compound & case & theory & remark & ⁹¹Zr dipolar hyperfine term T (A∥ = a$_{iso}$ + 2T) [MHz] \\
\hline
monoclinic zirconia & As$_\text{O}$, charge 0, spin 1/2, on the O site with 3 Zr at a mean 2.09 Å, about C1 symmetry, nucleus: Zr with 6 O at 2.03 to 2.27 Å and 1 As at 2.83 Å, 2.83 Å from the atom with the most spin & HSE06 & this charge is never the stable one; the isotropic part lacks core polarization & -3.36 \\